DFT results

HSE12 gives the (11-20) surface of Ce<sub>2</sub>N<sub>2</sub>Se in P-3m1, no. 164 (7.8 Å slab) (remark: doubtful: it includes the strain energy of another functional's geometry) a surface formation energy of 1.01 J/m^2.
TM gives the (100) surface of MgAg<sub>2</sub>Cu in I4/mmm, no. 139 (8.0 Å slab) (remark: doubtful: it includes the strain energy of another functional's geometry) a surface formation energy of 1.37 J/m^2.
r²SCAN+SOC gives the (110) surface of PdSn in Pnma (9.9 Å film) (remark: doubtful: it includes the strain energy of another functional's geometry) a surface formation energy of 1.16 J/m^2.
PET-OMat-S (machine-learned potential) predicts that the (11-20) surface of MgPbS<sub>2</sub> in R-3m, no. 166 (3.9 Å slab) has a surface formation energy of 0.20 J/m^2.
r²SCAN predicts that the (101) surface of V<sub>5</sub>Cr<sub>4</sub>Ni in P4/mmm, no. 123 (8.5 Å slab) has a surface formation energy of 3.25 J/m^2.
HSE predicts that the (110) surface of RbAlO<sub>2</sub> in I-42d, no. 122 (15.8 Å slab) has a surface formation energy of 1.17 J/m^2.
r²SCAN predicts that the (100) surface of MgPt<sub>5</sub>Ag<sub>2</sub> in I4/mmm, no. 139 (7.9 Å slab) has a surface formation energy of 1.71 J/m^2.
r²SCAN gives the (11-20) surface of MgCd2ZnSe4 in P3m1 (10.5 Å film) a surface formation energy of 0.35 J/m^2.
HSE12 predicts that the (111) surface of Nb<sub>2</sub>Ru<sub>6</sub>B in Fm-3m, no. 225 (13.6 Å slab) (remark: doubtful: it includes the strain energy of another functional's geometry) has a surface formation energy of 3.08 J/m^2.
GGA-PBEsol gives the (100) surface of PdPb<sub>2</sub> in I4/mcm, no. 140 (13.8 Å slab) a surface formation energy of 0.67 J/m^2.
GGA-PBEsol gives the (110) surface of CaMgAu<sub>2</sub> in P4/mmm, no. 123 (4.8 Å slab) a surface formation energy of 0.77 J/m^2.
r²SCAN+SOC predicts that the (010) surface of Y7Pt2Se2 in Imm2 (22.6 Å film) (remark: doubtful: it includes the strain energy of another functional's geometry) has a surface formation energy of 1.50 J/m^2.
HISS gives the (010) surface of Rh<sub>5</sub>Cu in C2/m, no. 12 (7.5 Å slab) (remark: doubtful: it includes the strain energy of another functional's geometry) a surface formation energy of 2.44 J/m^2.
GGA-PBEsol predicts that the (101) surface of InTe in I4/mcm (5.4 Å film) has a surface formation energy of 0.22 J/m^2.
SevenNet-l3i5 (machine-learned potential) predicts that the (110) surface of Cs<sub>2</sub>AgRhF<sub>6</sub> in Fm-3m, no. 225 (6.2 Å slab) has a surface formation energy of 0.25 J/m^2.
r²SCAN predicts that the (110) surface of Mg5NiZn4 in P4/mmm (6.7 Å film) (remark: doubtful: the cells may differ in a second way, such as a distortion that only some of them made, so their differences needn't come from the stated change) has a surface formation energy of 0.94 J/m^2.